{"formula": "FeGa2O8Te", "sg": "Cmmm", "xc": "r2SCAN+U", "field gradient Vzz (Fe) [×10²¹ V/m²]": 2.25, "field gradient's asymmetry (Fe)": 0.22, "field gradient Vzz (Ga) [×10²¹ V/m²]": -3.45, "field gradient's asymmetry (Ga)": 0.80, "quadrupole coupling size (Ga) [MHz]": 14.3, "highest NQR line (Ga) [MHz]": 7.87}
{"formula": "AgAsO5Ti", "sg": "C2/c", "xc": "r2SCAN meta-GGA", "field gradient Vzz (Ag) [×10²¹ V/m²]": 6.82, "field gradient's asymmetry (Ag)": 0.29, "field gradient Vzz (Ti) [×10²¹ V/m²]": -11.3, "field gradient's asymmetry (Ti)": 0.20, "quadrupole coupling size (Ti) [MHz]": 67.2, "highest NQR line (Ti) [MHz]": 14.3}
{"formula": "KCoMnS3", "sg": "P21/m", "xc": "r2SCAN meta-GGA", "field gradient Vzz (K) [×10²¹ V/m²]": -1.62, "field gradient's asymmetry (K)": 0.79, "quadrupole coupling size (K) [MHz]": 2.36, "highest NQR line (K) [MHz]": 1.30, "field gradient Vzz (Co) [×10²¹ V/m²]": 4.50, "field gradient's asymmetry (Co)": 0.69}
{"formula": "Mn3NiRh12", "sg": "P4/mmm", "xc": "r2SCAN meta-GGA", "field gradient Vzz (Ni) [×10²¹ V/m²]": 0.39, "field gradient's asymmetry (Ni)": 0.00, "quadrupole coupling size (Ni) [MHz]": 1.54, "highest NQR line (Ni) [MHz]": 0.771}